When a W atom (in F5W; bonded to 5 F, and to O of the surface) of the adsorbed product of the step WF6 → WF5* + F* on bare (10-10) facet of hexagonal wurtzite ZnO (surface concentration Γ = 0.75 nm⁻²) is calculated with HSE06 ΔSCF on r2SCAN+rVV10 geometries (remark: its lab check passed, but had no case like this; its calibration, in a metal, may not carry over; the product may have lower forms; less sure, as electrons probably drifted into a level that the hole pulls down; functionals disagree widely; less sure for a transition metal in a compound), the core-level W 4f7/2 binding energy (from the vacuum level of the adsorbate-free surface, calibrated to one measured line) is 42.71 eV.

We ran r2SCAN ΔSCF on r2SCAN+rVV10 geometries on a W atom (bonded to 5 Cl, and to 4 Al of the surface) of intact adsorbed WCl5 on clean Al(111) (surface concentration Γ = 0.91 nm⁻²) (remark: its lab check passed, but had no case like this; may be in another magnetic state; its calibration, in a metal, may not carry over; less sure for a transition metal in a compound) and found that its core-level W 4f7/2 binding energy (from the Fermi level, calibrated to one measured line) is 31.48 eV.